Calculated properties

r²SCAN+rVV10 run on free-standing HfO2 slab (parent phase: polar orthorhombic Pca21, orientation: (101), cation layers: 8), polar c axis, 2 O replaced with F (2 F per O) on each face of a 36 Å² surface cell (remark: not checked against measurements; includes the effect of the field from its faces' net charge; it may have no barrier to the lower form; only metastable) finished: slab excess energy over the bulk crystal and isolated HF and H2O at 0 K, divided by the combined area of both faces = -0.065 J/m2, E_rel w.r.t. bulk monoclinic P21/c, HF(g) and H2O(g) at 0 K = 26.4 meV per cation, oxygen-to-fluorine substitution energy of the bare film per O replaced by 2 F (reactant HF, byproduct H2O, negative if favorable) = -2.765 eV, ΔE above the lowest-energy configuration found for the same film = 67 meV per cation
HSE06 on r²SCAN+rVV10 geometries run on free-standing (100) slab of tetragonal (P42/nmc) Hf0.5Zr0.5O2 with 8 cation layers, 1 NH-for-O substitution(s) per 37 Å² surface cell on each side, layer-by-layer Hf/Zr ordering, indices of the 3.6 × 3.6 × 5.2 Å bulk cell (remark: not checked against measurements; the film left that phase as it relaxed, and what it became depends on the search) finished: slab excess energy over the bulk crystal and isolated NH3 and H2O at 0 K, divided by the combined area of both faces = 1.660 J/m2, E_rel w.r.t. bulk monoclinic P21/c, NH3(g) and H2O(g) at 0 K = 604.8 meV per cation
r²SCAN on r²SCAN+rVV10 geometries run on free-standing ZrO2 slab (parent phase: polar orthorhombic Pca21, orientation: (011), cation layers: 8), polar axis: c, adsorbed H2O: 5 per face, cell area: 38 Å² (remark: not checked against measurements; includes the effect of the field from its faces' net charge) finished: slab energy in excess of the bulk crystal and free H2O at 0 K, divided by the total area of both surfaces = -0.615 J/m2, ΔE vs. bulk m-phase (P21/c) and free H2O at 0 K = -131.6 meV per cation